First-principles data

transition-state theory on ωB97M-V//r2SCAN+rVV10 predicts that Si2H6 adsorbed on a-HfO2 (6.7 OH/nm²) (1.19 nm² of surface per supercell) (remark: not checked against measurements; one patch of a glass that a learned potential made) has a Arrhenius activation energy of molecular desorption (250 °C) of 0.56 eV, a log10 of the rate constant of molecular desorption in s⁻¹ (150 °C) of 8.5, a log10 of the rate constant of molecular desorption in s⁻¹ (250 °C) of 9.8, a log10 of the rate constant of molecular desorption in s⁻¹ (350 °C) of 10.6 and a log10 of the rate constant of molecular desorption in s⁻¹ (450 °C) of 11.2.
transition-state theory on ωB97M-V//r2SCAN+rVV10 predicts that (cyclopentadienyl)indium adsorbed on a full inhibitor layer of (dimethylamino)trimethylsilane (bound by SiMe3(NMe2) + H* → SiC3H9* + C2H7N; 2.7 per nm²) on a-Al2O3 (7.2 OH/nm²) (1.11 nm² of surface per supercell) (remark: not checked against measurements; one patch of a glass that a learned potential made; the slab has a lower form; with estimated vibrations) has a Arrhenius activation energy of molecular desorption (250 °C) of 0.63 eV, a log10 of the rate constant of molecular desorption in s⁻¹ (150 °C) of 8.6, a log10 of the rate constant of molecular desorption in s⁻¹ (250 °C) of 10.1 and a log10 of the rate constant of molecular desorption in s⁻¹ (350 °C) of 11.0.
transition-state theory on rev-vdW-DF2//r2SCAN+rVV10 predicts that bis(acetylacetonato)dicarbonylruthenium adsorbed on a full inhibitor layer of acetylacetone (enol) (bound by Hacac → C5H7O2* + ½ H2; 2.5 per nm²), less one molecule per cell, on bare (0001) face of ruthenium (1.57 nm² of surface per supercell) (remark: not checked against measurements; with estimated vibrations) has a Arrhenius activation energy of molecular desorption (250 °C) of 1.41 eV, a log10 of the rate constant of molecular desorption in s⁻¹ (150 °C) of 3.6, a log10 of the rate constant of molecular desorption in s⁻¹ (250 °C) of 6.8 and a log10 of the rate constant of molecular desorption in s⁻¹ (350 °C) of 9.0.
transition-state theory on r2SCAN+rVV10 gives MoCl5 adsorbed on a full inhibitor layer of aniline (bound by aniline → C6H6N* + ½ H2; 3.0 per nm²), less one molecule per cell, on bare Rh(111) (0.99 nm² cell) (remark: not checked against measurements; r2SCAN+rVV10's magnetism here may be an artefact; with estimated vibrations) a Arrhenius activation energy of molecular desorption (400 °C) of 3.10 eV, a log10 of the prefactor of molecular desorption in s⁻¹ (400 °C) of 18.4, a log10 of the rate constant of molecular desorption in s⁻¹ (250 °C) of -11.5, a log10 of the rate constant of molecular desorption in s⁻¹ (400 °C) of -4.8 and a log10 of the rate constant of molecular desorption in s⁻¹ (550 °C) of -0.6.